formula & symmetry & system & theory & remark & result \\
\hline
Si0.5Ge0.5(100)-(2×1), with one F on each dimer atom & - & etch step (*Si)2(*SiF)GeF + HF(g) → (*Si)(*SiF)GeF2 + *SiH (HF breaking the Ge-Si back bond), at a site where one Ge atom starts bonded to F at 1.74, Si at 2.40, Si at 2.41, Si at 2.46 Å, 1.22 nm² cell & transition-state theory on RPBE//r²SCAN+rVV10 & r2SCAN+rVV10 missed its lab check on barriers; one random arrangement of the alloy & log10(rate/s⁻¹) per free site, from the gas at 1 Torr and 25 °C -23.4; log10(rate/s⁻¹) per free site, from the gas at 1 Torr and 250 °C -12.1; log10(rate/s⁻¹) per free site, from the gas at 1 Torr and 600 °C -6.0 \\
Rh(C2H4)2Cp adsorbed on Rh(111) precovered with 10.2 O per nm² & - & A = 1.57 nm² & optB88-vdW//rev-vdW-DF2 & the same calculation in rev-vdW-DF2 missed its lab check on clean surfaces & formation energy (against Rh(C2H4)2Cp(g)) -1.45 eV \\
wurtzite GaN with 16.7% Ca and 16.7% Ti on the cation sublattice & - & (0001)-oriented film at 0% biaxial strain, single Ga32Ca8Ti8N48 special quasirandom structure & LDA & the same calculation in r2SCAN+rVV10 missed its lab check & basal-plane high-frequency permittivity ε_∞,11, 3 ∥ c 6.51; optical dielectric constant along the c-axis 6.69 \\
BN & F-43m & interstitial Ti, in the lowest form on its migration path & HSE06 & a rival form or path lies close; not checked against measurements & relaxation volume in charge state +2 with the Fermi level at the valence band maximum 19.2 Å³; relaxation volume (charge state +2, electron reservoir at the CBM) 20.2 Å³ \\
TiN(001)/m-HfO2(010)/TiN(001) (+7.5 O/nm²) & - & Ti atom (bonded to 5 N at 1.91 to 2.09 Å; 2.1 Å from the defect's centre; 0.4 Å into the electrode from the electrode's outer plane) at an O vacancy (1.6 Å into the monoclinic HfO2(010) from the electrode's outer plane) in a stack & r²SCAN ΔSCF & atoms' shifts narrowly missed their lab check; one small model of the interface; a lower structure may be missing & Ti 2p binding energy shift with respect to the same atom without the defect -0.46 eV \\
aluminum nitride & - & Zn replacing Al, defects of charge -1, no scattering by free electrons or holes, mean over crystal directions & r²SCAN + T-matrix and Boltzmann transport & this method missed its lab check on dopants that give free carriers; the defect's scattering is probably a little low & lattice thermal conductivity κ_L (300 K, 1e17 defects/cm³) 344 W/m·K; lattice component of the thermal conductivity at 300 K with 1 × 10¹⁸ defects per cm³ 336 W/m·K; phononic thermal conductivity at 300 K with 1 × 10¹⁹ defects per cubic centimetre 288 W/m·K; κ_ph (T = 300 K, N_def = 1 × 10²⁰ cm⁻³) 166 W/m·K; κ_L at 300 K with 1 × 10²¹ defects/cm³ 62.5 W/m·K \\
a-Si3N4 slab terminated by NH2 (4.3 nm⁻²) and NH (4.3 nm⁻²) & - & reaction [C5HF6O2]* + HfCl4 → Cl* + [C5HF6O2]HfCl3 at a full inhibitor layer of hexafluoroacetylacetone (enol) (bound by Hhfac + NH2* → C5HO2F6* + NH3; 1.7 per nm²), less one molecule per cell,, at a gas pressure of 10 Pa, in a 1.16 nm² simulation cell & transition-state theory on rev-vdW-DF2//r²SCAN+rVV10 & not checked against measurements; from a constrained structure, not a true saddle; its edge-sharing tetrahedra may be unusually reactive; one patch of a glass that a learned potential made; other bonds change too; the slab has a lower form; with estimated vibrations & base-10 logarithm of the per-site net rate in s⁻¹ at 150 °C, assuming no competing reactions -10.1; base-10 logarithm of the per-site net rate in s⁻¹ at 250 °C, assuming no competing reactions -5.7; base-10 logarithm of the per-site net rate in s⁻¹ at 350 °C, assuming no competing reactions -4.0 \\
H_i near the SiO2/4H-SiC interface, polar (0001) and (000-1) faces & - & 0.3 Å into the amorphous SiO2 from interface 2, the C face, (000-1), of 4H-SiC against SiO2, bonded to 1 C + 1 Si at charge +1, bonded to 1 Si at charge -1 & r2SCAN & one site in one model; not converged with the cell's size; its depth differs with its charge; the same calculation in HSE06 missed its lab check & Hubbard U of the defect level, U_eff, with q = 0 as the middle charge state 0.54 eV \\
free-standing (100) slab of polar orthorhombic (Pca21) HfO2 with 6 cation layers & - & top and bottom surfaces each with 1 adsorbed HCl per 25 Å² cell, polar direction c & r²SCAN+rVV10 & not checked against measurements & mean surface M–(μ_4-O) bond distance 2.17 Å; average Bader charge of 4-fold coordinated surface O -1.33 e; mean surface M–(μ_2-OH) distance 2.11 Å; avg. OH Bader charge (at the surface, bound to 2 cations) -0.67 e \\
B2 AuZn & - & r2SCAN-relaxed structure & LAK & the lattice has imaginary phonons at 295 K in one or more functionals & areal ballistic conductance for transport normal to the (001) plane 0.909 ×10¹⁵ S/m²; areal ballistic conductance for transport normal to the (110) plane 0.891 ×10¹⁵ S/m²; areal ballistic conductance for transport normal to the (111) plane 0.928 ×10¹⁵ S/m² \\
low-density a-InGaZnO4 model with ρ = 4.75 g·cm⁻³ & - & O atom (bonded to 2 In and 1 Ga at 1.85 to 2.16 Å), melt-quench model no. 7, without defects & r²SCAN with semicore states & such values missed their lab check; a learned potential made the glass & NQCC C_Q for ¹⁷O 5.29 MHz \\
In-Zn-O in the amorphous phase (In:Zn at. ratio 1:3) & - & Zn atom (bonded to 4 O; 3.11 Å from the defect) at an O vacancy holding two H (charge 0; as two H on metals; the missing O was bonded to 1 In and 3 Zn; nearest metals Zn at 2.1 Å, Zn at 2.1 Å, Zn at 2.3 Å, In at 2.3 Å and Zn at 3.2 Å) & HSE06 on r²SCAN geometries & such values missed their lab check; a learned potential made the glass & C_Q(⁶⁷Zn) 40.4 MHz \\